Simulation summary

Al₅Pd₂Ba (Immm) by SOGGA11 => average DOS within approximately ±0.4 eV of the Fermi level 0.339 states/eV per atom
MoNbS₂Se₂ (Pmm2), neutral oxygen at an interstitial site, 24-site supercell by HSE06+D3(BJ) => average DOS within approximately ±0.4 eV of the Fermi level 0.260 states/eV per atom
CaNb2Ru3 (P4/mmm), W substituting for Nb, 1 in 8 by r²SCAN+rVV10 => average DOS within approximately ±0.4 eV of the Fermi level 0.775 states/eV per atom
Sn2Ge3 (C2/m), Si substituting for Ge (site 2 of 3), 1 in 18 by r2SCAN (remark: doubtful: the average over energy may be far from the value at the Fermi level itself, and can even change the other way) => average DOS within approximately ±0.4 eV of the Fermi level 0.081 states/eV per atom
Ca6Mg2N (Fm-3m) by PBEsol => average DOS within approximately ±0.4 eV of the Fermi level 0.833 states/eV per atom
A15 PdTi₃, substitutional silver on the palladium site, 1/8 substitution by r2SCAN => average DOS within approximately ±0.4 eV of the Fermi level 1.233 states/eV per atom
Al₂Cu₂PtRhTi₂ (P4̄m2) by vdW-DF-C09 => average DOS within approximately ±0.4 eV of the Fermi level 0.555 states/eV per atom
Pd₂Ta (Immm), substitutional aluminum on the palladium site, 1/18 substitution by r²SCAN-L => average DOS within approximately ±0.4 eV of the Fermi level 0.558 states/eV per atom
Ga₃V₅ (I4̄m2), neutral vacancy on the vanadium sublattice (next to 6 Ga and 6 V), 32-site supercell by r²SCAN+D3(BJ) => average DOS within approximately ±0.4 eV of the Fermi level 0.684 states/eV per atom
SnZr₈Si₃Ge₄ (Cm) by PBEsol => average DOS within approximately ±0.4 eV of the Fermi level 0.323 states/eV per atom, mixing enthalpy with respect to Pmc21 Zr₂SiGe and Pmc21 Zr₂SnGe 7.017 meV/atom
BiInAu₂Ba (I4̄m2) by r2SCAN => average DOS within approximately ±0.4 eV of the Fermi level 0.445 states/eV per atom
Pd₃Ta₂ (I4/mmm) by r2SCAN => average DOS within approximately ±0.4 eV of the Fermi level 0.654 states/eV per atom
Ni₂Rh₃Hf₃B (P6̄2m) by r2SCAN => average DOS within approximately ±0.4 eV of the Fermi level 0.411 states/eV per atom
CoTaTe₂ (P2₁/c), substitutional selenium on the tellurium site (5-fold site), 1/16 substitution by r²SCAN+D3(BJ) => average DOS within approximately ±0.4 eV of the Fermi level 0.632 states/eV per atom
GaZn₂Ir₄Mg (P4/mmm), neutral vacancy on the zinc sublattice (site 2 of 2), 32-site supercell by HSE06 => average DOS within approximately ±0.4 eV of the Fermi level 0.370 states/eV per atom
CoRuV₆ (Pm3̄), substitutional copper on the cobalt site, 1/4 substitution by HSE06 => average DOS within approximately ±0.4 eV of the Fermi level 0.520 states/eV per atom
PdRhLa₂Ge₄ (Pm) by r2SCAN => average DOS within approximately ±0.4 eV of the Fermi level 0.449 states/eV per atom
MoTiW₂Te₈ (P3m1), substitutional tantalum on the tungsten site (site 1 of 2), 1/6 substitution by HSE06 => average DOS within approximately ±0.4 eV of the Fermi level 0.203 states/eV per atom
Sn₂AuAg₅ (Amm2) by SG4 (remark: doubtful) => average DOS within approximately ±0.4 eV of the Fermi level 0.311 states/eV per atom
ZrHf₃Sb₂As₂ (P3m1), neutral vacancy on the hafnium sublattice (site 3 of 3), 32-site supercell by r2SCAN => average DOS within approximately ±0.4 eV of the Fermi level 0.399 states/eV per atom
NiPd₂CoFe₂Mn₂ (Fmmm) by LDA => average DOS within approximately ±0.4 eV of the Fermi level 1.424 states/eV per atom, spin polarization near the Fermi level -9.39 %, largest atomic spin magnetic moment 2.982 μB
CaPdIn (P31m), Li substituting for Pd (next to 3 Ca and 6 In), 1 in 9 by LDA => average DOS within approximately ±0.4 eV of the Fermi level 0.496 states/eV per atom
Al₁₂W (Im3̄) by HSE06 => average DOS within approximately ±0.4 eV of the Fermi level 0.267 states/eV per atom
Sc₂AsTe (R3̄m), substitutional bromine on the tellurium site, 1/7 substitution by MS-PBEl => average DOS within approximately ±0.4 eV of the Fermi level 0.450 states/eV per atom